Simulation summary

Within HSE06@PBE, a two-dimensional (2D) nanosheet of InGaSe2 (indium gallium selenide) (space group #160) (layer count 2) (remark: doubtful) is found to have an ionization potential of 6.08 eV. Within PBE+D3(BJ), InAlO3 (indium aluminum oxide) (space group #12) is found to have a mean electron mass of 0.29 electron masses. A (010)-oriented surface of PtNiGe2 (platinum nickel germanide) (space group #11) (5.4 Å thick) was studied in GGA-PBE, where its density of states within about 0.2 eV of the Fermi level equals 0.525 states/eV per atom. Within r2SCAN+rVV10, a two-dimensional (2D) nanosheet of TaMoSe4 (tantalum molybdenum selenide) (space group #8) (layer count 3) is found to have a cleavage energy of 0.43 J/m².